First-principles data

| compound | symmetry | system | theory | remark | result |
|---|---|---|---|---|---|
| tetragonal lanthanum copper oxysulfide (LaCuOS) | P4/nmm, No. 129 | self-trapped electron polaron | r2SCAN meta-GGA | no self-trapped carrier was found | trapping energy 0.00 eV |
| rock-salt thulium antimonide | - | (111) face, terminated by a half-occupied layer of Tm, with Sb beneath | r2SCAN+rVV10 | - | electron work function 2.47 eV |
| monoclinic Sr2MnReO6 | P2_1/c, No. 14 | (10-1) face, O-terminated, with O and O beneath | r2SCAN meta-GGA | - | local magnetic moment of the topmost Mn atoms 3.70 Bohr magnetons; local magnetic moment of the topmost Re atoms 0.24 Bohr magnetons |
| orthorhombic TbAsSe | Pnma, No. 62 | (100) face, Se-terminated, with Tb beneath | r2SCAN meta-GGA | - | perpendicular relaxation of the outermost selenium atoms away from the slab's central plane 0.09 Å |
| Ba(OH)I | Pnma | I vacancy, in the growth that favours it most | r2SCAN+rVV10 with HSE06 band edges | - | formation energy (EF = Eg/2) 0.72 eV |
| LuNbO4 | P2/c | Lu on Nb's site | r2SCAN with HSE06 band edges | - | ZPL of the conduction-band-to-defect transition (initial charge state -1) 3.67 eV; lattice relaxation energy for electron capture by the -1 charge state 0.91 eV; average phonon energy for electron capture in charge state -1 53 meV; lower limit of the Huang-Rhys parameter for electron capture at q = -1 17.2; classical energy barrier to non-radiative electron capture by the defect in charge state -1 2.10 eV; luminescence band maximum for radiative capture of an electron by the defect with charge -1 2.76 eV |
| orthorhombic Sc3GaTe6 | Cmc2_1, No. 36 | point defect V_Sc, site 8b, x/a = 0.18, y/b = 0.4, z/c = 0.11 | r2SCAN+rVV10 with HSE06 band edges | - | spectral width of the emission at T = 300 K (h⁺ capture, initial q = -2) 0.24 eV |
| tetragonal barium peroxide | I4/mmm, No. 139 | (001) face, O-terminated, with Ba beneath, from the bulk band edges | HSE06 hybrid DFT | - | IP 5.41 eV |
| BaCu2GeS4 | P3121 | Al on Ge's site, in the growth that favours it most | r2SCAN with HSE06 band edges | - | ΔEf(q = +1) with the Fermi energy at the VBM 1.07 eV; ΔEf(q = 0) with the Fermi energy at the VBM 0.89 eV; ΔEf(q = -1) with the Fermi energy at the VBM 0.99 eV |
| CuxAg1−xGaTe2 (x = 0.35) | I-42d, No. 122 | random mixed crystal | r2SCAN+rVV10 | - | E_f -0.30 eV per atom |
| orthorhombic Ti2Ge3Si | C222_1, No. 20 | dilute point defect B_Si | r2SCAN meta-GGA | with a chemical potential of -0.27 eV for the replaced atom | enthalpy of dissolution of the solute from its elemental form 1.54 eV |
| Ba2ZrS4 | I4/mmm | neutral S vacancy, site 4e at 0 0 0.16, S-rich | r2SCAN+rVV10 | - | formation energy of the unrelaxed defect 3.42 eV; Δμ_tot 0.0 Bohr magnetons |
| tetragonal tricalcium aluminate (Ca3Al2O6) | I4/mmm, No. 139 | point defect Li_Ca, Wyckoff 4e, x = 0, y = 0, z = 0.18 | r2SCAN with HSE06 band edges | further charges may be stable | N_unpaired (q = 0) 1; N_unpaired (q = -1) 0.00 |
| triclinic K3AlP2 | P-1, No. 2 | point defect C_P, atomic position 2i: 0.28, 0.78, 0.86 | r2SCAN+rVV10 with HSE06 band edges | - | trap level Et − Ev (0/−) 1.38 eV; trap depth Ec − Et (0/−) 0.03 eV |
| sillimanite (Al2SiO5) | Pnma | interstitial Si, in the growth that favours it most | r2SCAN with HSE06 band edges | - | ΔEf(q = -3) with the Fermi energy at the VBM 25.57 eV; ΔEf(q = -4) with the Fermi energy at the VBM 32.55 eV |
| orthorhombic Sc3NiC4 | Immm, No. 71 | (100) face, Sc3NiC4-terminated, with Sc3NiC4 beneath | r2SCAN meta-GGA | - | average surface stress (fxx + fyy)/2 (positive in tension) 0.0 N/m |